{"formula": "CoPd3", "sg": "P4/mmm", "case": "(110) surface, 7.6 Å film", "xc": "DFT-LDA", "remark": "doubtful: it includes the strain energy of another functional's geometry", "E_surf [J/m²]": 2.26}
{"formula": "Na2LiCoH6(110) slab", "sg": "Fm-3m", "case": "slab thickness = 9.9 Å", "xc": "GGA-PBEsol", "E_surf [J/m²]": 0.62}